First-principles data

| formula | space group | case | method | E_form [eV] |
|---|---|---|---|---|
| tetragonal C4 La1 N8 Rb1 Si1 | I-4, no. 82 | neutral silicon-on-carbon antisite (SiC), 30-atom cell, chemical potentials of the pure elements | PET-OMat-S (machine-learned potential) | 0.91 |